When a Ta_Al[0] center (site 2 of 4) in TiTaPt2Al4 (Pmm2) (32-atom supercell) is calculated with PBEsol, the density of states within about 0.4 eV of the Fermi level is 0.650 states/eV per atom.
When a neutral Ti vacancy (site 4 of 5) in Zr2Ti6Si7Ge (Cm) (32-atom cell) is calculated with r²SCAN, the density of states within about 0.4 eV of the Fermi level is 0.426 states/eV per atom.
When a neutral Te vacancy (4-fold site) in Pd3Te4 (C2/m) (28-atom cell) is calculated with PBEsol, the density of states within about 0.4 eV of the Fermi level is 0.503 states/eV per atom.
We ran r²SCAN+rVV10 on a Sb_Te center (site 3 of 3) in ZrMoSeTe3 (P3m1) (sublattice concentration 1/12) and found that its density of states within about 0.4 eV of the Fermi level is 0.412 states/eV per atom.
We ran PBEsol on Co4Ni3Pt3 (Cmmm) (remark: doubtful: it relaxed to a cell whose proportions differ from the given one's by over 8%) and found that its density of states within about 0.4 eV of the Fermi level is 1.130 states/eV per atom, its spin polarisation near the Fermi level is -53.71 %, its shear modulus (Hill average) is 111.0 GPa, its Young's modulus (Hill average) is 289.1 GPa, its largest spin moment on one atom is 1.802 μB and its energy of mixing from Co2Pt3 and Co2Ni3 in the I4/mmm structure is -23.35 meV/atom.
We ran mBEEF on a Zr_Mo center in MoAl5 (P6_322) (sublattice concentration 1/8) and found that its density of states within about 0.4 eV of the Fermi level is 0.222 states/eV per atom.
We ran HSE06 on Au4MgIn7 (Immm) (near configuration) and found that its density of states within about 0.4 eV of the Fermi level is 0.284 states/eV per atom.
When YCo2Ni2Sn6 (Fmm2) is calculated with r²SCAN, the density of states within about 0.4 eV of the Fermi level is 0.547 states/eV per atom and the energy of mixing from YCo4Sn6 and YNi4Sn6 in the I-42m structure is 1.264 meV/atom.
When the (100) surface of Hf2Ni2Sn (P4_2/mnm) (14.0 Å slab) is calculated with r²SCAN+rVV10, the density of states within about 0.4 eV of the Fermi level is 0.557 states/eV per atom.
When a Si_P center (3-fold site) in In3B2P2As3 (Cm) (sublattice concentration 1/6) is calculated with HSE06, the density of states within about 0.4 eV of the Fermi level is 0.096 states/eV per atom.
When Co4InSe8 (I-4m2) is calculated with HSE06, the density of states within about 0.4 eV of the Fermi level is 0.330 states/eV per atom.
When Sb substituting for Sn (site 1 of 3) in Sn3Ge7C2 (Cm) (1 in 9) is calculated with HSE06, the density of states within about 0.4 eV of the Fermi level is 0.131 states/eV per atom.
When MgLa2VO6 (R-3) is calculated with PBEsol, the density of states within about 0.4 eV of the Fermi level is 0.354 states/eV per atom, the spin polarisation near the Fermi level is 96.47 % and the largest spin moment on one atom is 0.789 μB.
We ran SCAN+rVV10 on Mo2Co3NiSi6 (Pm) and found that its density of states within about 0.4 eV of the Fermi level is 0.433 states/eV per atom.
We ran PBEsol on ordered PdPtSi0.75Ge0.25 (I4mm) and found that its density of states within about 0.4 eV of the Fermi level is 0.217 states/eV per atom, its highest zone-centre vibration of the computed cell is 438.9 cm⁻¹ and its energy of mixing from PdPtGe and PdPtSi in the P4/nmm structure is 2.106 meV/atom.
When Cl substituting for F in TiF3 (Pm-3m) (1 in 24) is calculated with PBEsol, the density of states within about 0.4 eV of the Fermi level is 0.546 states/eV per atom, the spin polarisation near the Fermi level is 92.30 %, the net spin moment of the cell is 8 μB and the largest spin moment on one atom is 0.769 μB.